Task: estimate the DFT-PBEsol result for the band of the antisymmetric Si-O stretch of OH bonded to Si (mixed with the bend of OH bonded to Si; one mode per cell) at the reacting site before the step O-H* + SiMe3Cl → O-SiMe3* + HCl on a-SiO$_2$ terminated by OH at an areal density of 4.1 nm⁻² (1.5 nm² cell) (remark: such values missed their lab check in r2SCAN+rVV10; one small patch, and a learned potential made the glass).
Answer: wave number (harmonic) 1019 cm⁻¹